Computed values

Ag2Al2SSe3 (C2, monoclinic); LDA (remark: doubtful: it includes the strain energy of another functional's geometry); ΔE_f: -0.61 eV/atom
AlGa4P4Sb (R3m, rhombohedral); HSE06 (remark: doubtful: it includes the strain energy of another functional's geometry); ΔE_f: -0.44 eV/atom
Ca2InN4P (Pmn21, orthorhombic); PBEsol; ΔE_f: -0.80 eV/atom
Ga2Se2Zn (R-3m, rhombohedral); HSE06 (remark: doubtful: it relaxed to a cell whose proportions differ from the given one's by over 8%); ΔE_f: -0.36 eV/atom